DD-PBE0 run on interstitial O2 in amorphous In-Zn-O (In:Zn = 1:5), at a site beside a void where it rests at charge 0 as a triplet O2 molecule, O–Zn bonds of 2.26 Å and 2.24 Å, Fermi level at the conduction band minimum, against O2 gas (remark: a learned potential made the glass; not checked against measurements, and a related check on crystals missed; without dispersion; one site in one model) finished: formation energy at charge -1 = 0.02 eV, formation energy at charge -2 = -0.54 eV
RPBE//rev-vdW-DF2 run on Hf(NH2)I3 adsorbed on Hf/N-terminated HfN(100) (remark: the same calculation in rev-vdW-DF2 missed its lab check) finished: energy of formation from Hf(s), HI(g), NH3(g) and H2(g) = -7.08 eV
DFT-HSE06 run on an O vacancy near the interface of amorphous La2O3 on amorphous SiO2, 2.4 Å into the amorphous La2O3 from interface 1, at a site bonded to 3 La, Fermi level at the VBM of amorphous La2O3, against O2 molecules (remark: one site in one model; a lower structure may be missing; not checked against measurements) finished: formation energy of the defect with charge q = +2 = -1.44 eV
DFT-r2SCAN run on interstitial H in the near-interface region of the SiO2/GaN(1-100) system, 1.9 Å into the amorphous SiO2 from interface 2, bonded to 1 O at charge +1, bonded to 1 Si at charge -1, Fermi level at the VBM of GaN, against H2 molecules (remark: one site in one model; not checked against measurements) finished: formation energy of the defect with charge q = +1 = -1.83 eV
r²SCAN+rVV10//rev-vdW-DF2 run on Al/Ru-terminated RuAl(110) with adsorbed CH2N (remark: the same calculation in rev-vdW-DF2 missed its lab check; the slab's lower magnetic state isn't used) finished: formation energy referenced to gas-phase CH4, NH3 and H2 = 0.67 eV
DFT-r2SCAN run on Zr substituting for Si near the interface of orthorhombic-phase Hf0.5Zr0.5O2(100) on amorphous SiO2, 5.9 Å into the amorphous SiO2 from interface 1, at a site bonded to 4 O, Fermi level at the VBM of orthorhombic Hf0.5Zr0.5O2, against hcp Zr and Si (remark: one site in one model; not checked against measurements) finished: formation energy of the defect with charge q = 0 = -1.50 eV
RPBE//rev-vdW-DF2 run on BH2(ads) on Ir(111) with an initial acetylacetonate coverage of 3.1 per nm², 1.61 nm² cell, acac: acetylacetonate (remark: the same calculation in rev-vdW-DF2 missed its lab check on clean surfaces; the layer rearranges into a lower form than its reference; an adsorbed state may be short-lived; the layer has a lower arrangement that the search missed; the search may have missed a lower arrangement of the layer) finished: formation energy w.r.t. BH3(g) + H2(g) = -1.14 eV
DFT-r2SCAN run on near-interface V_Ga, fully strained (pseudomorphic) Al0.25Ga0.75N on GaN(0001), 3.5 Å into the Al0.25Ga0.75N from interface 2, the N face, (000-1), of GaN against Al0.25Ga0.75N, at a site bonded to 4 N, Fermi level at the VBM of GaN, against α-Ga (remark: one site in one model; a broken-symmetry spin state; not checked against measurements) finished: formation energy of the defect with charge q = +1 = 7.49 eV
DFT-HSE06 run on Hf_Al near the a-HfO2/a-Al2O3 interface, 1.1 Å into the amorphous Al2O3 from interface 1, at a site bonded to 5 O, Fermi level at the VBM of amorphous HfO2, against hcp Hf and fcc Al (remark: one site in one model; not converged with the cell's size; a hybrid's energy for a metal is a doubtful reference; not checked against measurements) finished: formation energy of the defect with charge q = -1 = 5.30 eV
RPBE//rev-vdW-DF2 run on adsorbed CH3CH(CH2)CH3 on Al-terminated NiAl(100) (remark: the same calculation in rev-vdW-DF2 missed its lab check) finished: formation energy w.r.t. CH4(g) + H2(g) = 2.66 eV
optB88-vdW//rev-vdW-DF2 run on NH2NH/Mo(110) with 2.3 EtCp nm⁻² preadsorbed, surface cell area 1.75 nm² (remark: the same calculation in rev-vdW-DF2 missed its lab check on clean surfaces) finished: formation energy w.r.t. NH3(g) + H2(g) = 0.32 eV
optB88-vdW//rev-vdW-DF2 run on phosphorus adatom on the (100) surface of rhodium (remark: the same calculation in rev-vdW-DF2 missed its lab check) finished: formation energy w.r.t. PH3(g) + H2(g) = -2.86 eV